Calculated properties

compound, symmetry, case, theory, remark, result
WO3, P21/c, "bromine atom occupying an oxygen lattice site (BrO), on the 4e site with 2 W neighbours at a mean 1.97 Å, in the growth that favours it most, with chemical potentials relative to the elements of -1.08 eV for Br and -2.3 eV for O", r²SCAN with HSE06 band edges, an unsure finite-size correction; not checked against measurements, formation energy with Fermi level at valence band top (charge +5) -5.50 eV
"AlN, layered hexagonal, buckling suppressed by constraint, Si dopant on 6.25% and compensating V_cation on 2.08% of cation sites", -, "clamped to the wurtzite phase's (0001) plane at -3% biaxial strain, one quasi-random Al44Si3N48 cell", DFT (PBEsol), not checked against measurements, energy relative to the wurtzite film 599.9 meV per formula unit
(101) surface of α-cristobalite SiO2 with 4.9 Q³ silanols/nm², -, "band of the C-C stretch of CH bonded to two C and Hf (mixed with the bend of CH bonded to two C and Hf; C-C stretch of CH3 bonded to C; the 3rd highest in wavenumber of 3 such; 2 modes per cell) at the reacting site after the step O-H* + Hf(MeCp)2Me(OMe) → O-Hf(MeCp)2Me* + MeOH, 1.6 nm² cell", DFT (PBEsol), "not checked against measurements; the product may have lower forms; rough, from few k-points", "infrared intensity (per cell, summed over both in-plane directions) 2.3 km/mol"
amorphous In-Ga-Zn-O (In:Ga:Zn = 2:1:1), -, "In atom (neighbours O at 2.12, 2.15, 2.16, 2.17, 2.32 and 2.43 Å; nearest metal Ga at 3.02 Å; 4.3 Å from the defect) at an O vacancy holding one H (charge 0; as H on metal; the missing O was bonded to 3 In and 1 Zn; nearest metals In at 2.0 Å, In at 2.1 Å, In at 2.4 Å, Zn at 2.5 Å and Zn at 3.5 Å)", HSE06 on r²SCAN geometries, a learned potential made the glass; it may ionize in a larger cell; this form is never the stable one in HSE06, net s spin on the atom (in its PAW sphere) 0.005 electrons; net p spin on the atom (in its PAW sphere) 0.000 electrons; net d spin on the atom (in its PAW sphere) 0.000 electrons